Q: What does GGA-PBE give for a (010) slab of Zn4SSeTe2 in Cm (6.3 Å thin film)?
A: The ionisation energy is 5.51 eV.

Q: What does HSE give for an ultrathin sheet of CdHfCl6 in R3 (3-layer-thick film) (remark: doubtful: the reference from which the result counts may be unsound)?
A: The conduction band minimum below the vacuum level is 3.88 eV.